Within PBEsol, a (111) slab of Cs₂PoI₆ in Fm3̄m, #225 (t_film = 6.8 Å) is found to have an EA of 4.04 eV.
A two-dimensional crystal of SiTe₂ was studied in HSE12, where its EA equals 3.27 eV.
A (110) slab of rock-salt PbPo (t_film = 11.6 Å) was studied in r²SCAN, where its EA equals 4.32 eV.
Within HSE06, a (010) slab of Al₅NAs₄ in Cm, #8 (t_film = 5.8 Å) is found to have an EA of 4.60 eV.